Computed values

r2SCAN meta-GGA run on tetragonal Ca-Sc-Ti-Pt compound CaScTiPt2 (space group I-4m2) finished: C11 = 136 GPa, C12 = 90.9 GPa, C13 = 89.6 GPa, C33 = 149 GPa, C44 = 28.3 GPa, C66 = 45.0 GPa
r2SCAN+rVV10 run on triclinic CuC4N10H10Cl2 (space group P-1) finished: C11 = 35.7 GPa, C12 = 13.1 GPa, C13 = 13.2 GPa, C22 = 36.7 GPa, C23 = 13.0 GPa, C33 = 43.8 GPa
r2SCAN meta-GGA run on rhombohedral Ba-Mg-Au-Ga compound BaMg2Au2Ga2 (space group R-3m) finished: C11 = 115 GPa, C12 = 48.0 GPa, C13 = 41.7 GPa, C33 = 62.2 GPa, C44 = 16.4 GPa, C14 = 0.2 GPa
r2SCAN+U run on triclinic cesium manganese vanadium oxide (Cs3Mn3V4O16) (space group P-1) finished: C44 = 14.4 GPa, C55 = 15.1 GPa, C66 = 25.6 GPa, C14 = 1.2 GPa, C15 = 0.5 GPa, C16 = -5.0 GPa
r2SCAN+U run on Gd2Ni2O5 (space group P4/mmm) finished: C11 = 333 GPa, C12 = 184 GPa, C13 = 42.6 GPa, C33 = 222 GPa, C44 = 24.6 GPa, C66 = 102 GPa
r2SCAN+rVV10 run on orthorhombic La5As4S (space group Immm) finished: C11 = 132 GPa, C12 = 24.7 GPa, C13 = 67.4 GPa, C22 = 176 GPa, C23 = 24.4 GPa, C33 = 130 GPa
r2SCAN+rVV10 run on triclinic C7H11NO4S (space group P-1) finished: C11 = 19.8 GPa, C12 = 12.9 GPa, C13 = 5.9 GPa, C22 = 30.0 GPa, C23 = 9.7 GPa, C33 = 39.9 GPa
r2SCAN+U run on orthorhombic barium iron indium oxide (Ba2FeInO5) (space group Cmc21) finished: C44 = 40.1 GPa, C55 = 41.7 GPa, C66 = 49.5 GPa
r2SCAN meta-GGA run on NdAl3(BO3)4 (space group C2/c) finished: C11 = 264 GPa, C12 = 181 GPa, C13 = 142 GPa, C22 = 406 GPa, C23 = 132 GPa, C33 = 292 GPa
r2SCAN meta-GGA run on NiSiTe (space group Pca21) finished: C11 = 231 GPa, C12 = 50.7 GPa, C13 = 43.3 GPa, C22 = 211 GPa, C23 = 35.1 GPa, C33 = 246 GPa
r2SCAN meta-GGA run on monoclinic La-Zn-In compound La2ZnIn2 (space group C2/m) finished: C46 = -0.5 GPa
r2SCAN meta-GGA run on cubic Y-Pt-Al compound Y6Pt13Al4 (space group Im-3m) finished: C11 = 218 GPa, C12 = 127 GPa, C44 = 78.3 GPa